monoclinic HfO2, B replacing Hf, net charge +1, spin quantum number 1, approx. C1 local symmetry
functional: PBEsol on HSE06 geometries
remark: a lower, rearranged state exists
sum of B atomic spin populations: 0.00 electrons
sum of Hf atomic spin populations: -0.05 electrons
sum of O atomic spin populations: 2.05 electrons

α-quartz SiO2 (P3221), B on Si's site next to P on Si's site, charge -1, spin 1/2, about C1 symmetry
functional: DD-PBE0 on HSE06 geometries
remark: this charge is never the stable one
sum of B atomic spin populations: 0.00 electrons
sum of O atomic spin populations: 0.47 electrons
sum of P atomic spin populations: 0.52 electrons
sum of Si atomic spin populations: 0.01 electrons

h-BN (P6_3/mmc, No. 194), vacancy on the B sublattice, at the experimental lattice constants, -1 charge state, spin-1, near-D3h symmetry
functional: DD-PBE0 on HSE06 geometries
sum of B atomic spin populations: 0.03 electrons
sum of N atomic spin populations: 1.97 electrons

4H-SiC (P63mc), B on C's site next to interstitial O, 4H polytype, charge +2, spin 1/2, on the quasi-cubic site of C, about Cs symmetry
functional: HSE06 hybrid DFT
sum of B atomic spin populations: 0.28 electrons
sum of C atomic spin populations: 0.35 electrons
sum of O atomic spin populations: 0.12 electrons
sum of Si atomic spin populations: 0.25 electrons

Si, Cr-B pair (Cr_i–B_Si), q = +1, S = 2, approx. Cs point group
functional: HSE06 hybrid DFT
sum of B atomic spin populations: -0.01 electrons
sum of Cr atomic spin populations: 3.46 electrons
sum of Si atomic spin populations: 0.54 electrons